First-principles data

DFT-r2SCAN gives BaPbNCl (Pmm2) (at 4.5 GPa) an a-axis lattice constant of 3.673 Å, a b-axis lattice constant of 5.537 Å, a unit-cell edge length c of 4.853 Å, a density ρ of 6.628 g/cm³, an average distance from each atom to its closest neighbor of 2.559 Å and a distance from lead to the closest atom in its first coordination shell of 2.293 Å.

DFT-r2SCAN gives SnPb2TeO4Br2 (Amm2, No. 38) a direction-averaged hole mass mh (harmonic mean) of 1.205 m_0.